Compound; Space group; System; Method; Remark; Result
amorphous SiO2 with a methylated surface, used as a model of SiOCH, having 2.8 Si-CH3 and 1.4 OH per square nanometer; -; reaction O-H* + Si(OH)(OtBu)3 → O-Si(OH)(OtBu)2* + tBuOH (Si(OH)(OtBu)3 = tris(tert-butoxy)(hydroxy)silane), in-plane cell area 1.45 nm², pressure of the gas 10 Pa; transition-state theory on r²SCAN+rVV10; "this method missed its lab check on sticking probabilities; one patch of a glass that a learned potential made; the slab may have a lower form"; "Arrhenius E_a of the reaction from the adsorbed state at 250 °C 1.14 eV; log10 of the attempt frequency for reaction from the adsorbed state in s⁻¹ at 250 °C 11.8; log10[k(250 °C)/s⁻¹] for the adsorbed precursor state reacting 0.8; log10(k_rev/s⁻¹) at 250 °C 0.9; lg of the reactive collision probability at the surface at 250 °C -9.6"
LuNiGe; Pnma; r2SCAN structure, axes b < a < c; r²SCAN+SOC; -; G/A (ballistic) across (111) 0.522 ×10¹⁵ S/m²